Compound & Symmetry & Case & Theory & Theoretical electronic band gap [eV] \\
\hline
O3-NaCoO2 & R-3m & +1.6% uniaxial strain along [1-100] & vdW-DF2 & 0.83 \\
monoclinic Ga4P2AsSb & No. 8 & - & HSE & 0.87 \\